First-principles data

DD-r²SCAN gives La(Hf) in monoclinic HfO2 (P21/c) (M_tot = 3 μ_B at q = +2, M_tot = 2 μ_B at q = +1) (remark: the same atoms are lower as another defect) a mass-weighted displacement ΔQ between the charge states (+2/+1) of 3.50 amu^½ Å and a largest displacement of an atom between the charge states (+2/+1) of 0.15 Å.
DFT (r2SCAN) gives As(Ga) in wurtzite GaN (M_tot = 1 μ_B at q = +1, M_tot = 0 μ_B at q = 0) (remark: one charge is never the lowest (negative U)) a mass-weighted displacement ΔQ between the charge states (+1/0) of 3.58 amu^½ Å and a largest displacement of an atom between the charge states (+1/0) of 0.64 Å.
DD-r²SCAN predicts that a nearest-neighbor Pt(Si)–Zn(Si) pair in diamond cubic Si (M_tot = 0 μ_B at q = 0, M_tot = 1 μ_B at q = -1) has a mass-weighted displacement ΔQ between the charge states (0/-1) of 3.09 amu^½ Å and a largest displacement of an atom between the charge states (0/-1) of 0.18 Å.
HISS predicts that a nearest-neighbor Cl(C)–Vac(C) pair in 4H-SiC (C(h)–C(h) pair, M = 1 μB (q = +2), M = 0 μB (q = +1), metastable at q = +2) has a mass-weighted displacement ΔQ between the charge states (+2/+1) of 1.55 amu^½ Å and a largest displacement of an atom between the charge states (+2/+1) of 0.25 Å.
hybrid DFT (HSE06) predicts that an N vacancy near the interface of Si3N4 on the polar faces of Al0.25Ga0.75N (4.0 Å into the amorphous Si3N4 from interface 2, the N face, (000-1), of Al0.25Ga0.75N against Si3N4, at a site bonded to 3 Si) (remark: one site in one model; not converged with the cell's size; this method missed its lab check; includes rebonding) has a mass-weighted displacement ΔQ between the charge states (+3/+1) of 11.8 amu^½ Å.
hybrid DFT (HSE06) predicts that a nearest-neighbor B(Si)–H(i) pair in β-Si3N4 (P63/m) (μ_tot(q = -1) = 1 μB, μ_tot(q = -2) = 0 μB, q = -2 in a metastable atomic configuration) (remark: one charge is never the lowest (negative U); it has rearranged away from the named sites; the pair isn't bound at some charges) has a mass-weighted displacement ΔQ between the charge states (-1/-2) of 2.91 amu^½ Å and a largest displacement of an atom between the charge states (-1/-2) of 0.85 Å.
hybrid DFT (HSE06) gives Fe(i) in low quartz (SiO2) (μ_tot(q = +1) = 3 μB, μ_tot(q = 0) = 4 μB, q = +1 in a metastable atomic configuration) a mass-weighted displacement ΔQ between the charge states (+1/0) of 13.75 amu^½ Å and a largest displacement of an atom between the charge states (+1/0) of 1.33 Å.
HISS predicts that Ca(Al) in α-Al2O3 (M_tot = 3 μ_B at q = +2, M_tot = 2 μ_B at q = +1) (remark: the spin is unsure) has a mass-weighted displacement ΔQ between the charge states (+2/+1) of 1.82 amu^½ Å and a largest displacement of an atom between the charge states (+2/+1) of 0.18 Å.
hybrid DFT (HSE06) gives Ga-site Tc in InGaZnO₄ (IGZO) (P2/m, no. 10) (with its cations ordered, net spin 2 μB at charge +2 and 3 μB at charge +1) a mass-weighted displacement ΔQ between the charge states (+2/+1) of 2.94 amu^½ Å and a largest displacement of an atom between the charge states (+2/+1) of 0.19 Å.
HISS predicts that Te on O's site in beta-Ga2O3 (C2/m) (on the O site with 3 Ga neighbours at a mean 1.91 Å, net spin 0 μB at charge +2 and 1 μB at charge +1) (remark: one charge is never the lowest (negative U)) has a mass-weighted displacement ΔQ between the charge states (+2/+1) of 5.05 amu^½ Å and a largest displacement of an atom between the charge states (+2/+1) of 0.64 Å.